DFT results

According to HSE06, cobalt incorporated on the silicon sublattice (Co_Si) in 3C-silicon carbide (3C polytype, charge 0, spin 1/2, about Cs symmetry, nucleus: C with 3 Si at 1.85 to 1.86 Å and 1 Co at 1.94 Å, 1.94 Å from the atom with the most spin) has an A(¹³C) principal value (smallest in magnitude) of 15.6 MHz, a middle principal component of the carbon-13 HFC tensor (ordered by magnitude) of 15.6 MHz, a largest-magnitude principal component of the carbon-13 HFC tensor of 52.9 MHz and a core spin-polarisation contribution to the ¹³C Fermi contact term of -8.38 MHz.

At the HSE06 level, a substitutional zirconium dopant (Zr_C) in cubic C (carbon) (Fd-3m) (charge +1, spin 1/2, about Cs symmetry, nucleus: C with 4 C at 1.49 to 1.58 Å and 1 Zr at 2.54 Å, 1.49 Å from the atom with the most spin, mean of 2 alike) shows an A(¹³C) principal value (smallest in magnitude) of -0.16 MHz, a middle principal component of the carbon-13 HFC tensor (ordered by magnitude) of -8.70 MHz, a largest-magnitude principal component of the carbon-13 HFC tensor of -9.84 MHz and a core spin-polarisation contribution to the ¹³C Fermi contact term of -1.62 MHz.